DFT results

NbZrS3Te in P3m1 by r²SCAN+D3(BJ) (remark: without LO-TO splitting) => top optical phonon 361 cm⁻¹
K$_{2}$SO$_{4}$ in I4/mmm by HSE06 hybrid DFT => energy of formation -0.90 eV per atom [measured: K2SO4 (Pnma): formation enthalpy -1434 kJ/mol, or -2.123 eV/atom (298 K)]
HgB2C8N8 in P-3m1, -1.5% biaxial strain in the (0001) plane by PET-MAD-S 1.6+D3(BJ) (machine-learned potential) => volume 16.4 Å³ per atom
ZrVSn in I4/mmm by HSE06 hybrid DFT => bulk modulus 136 GPa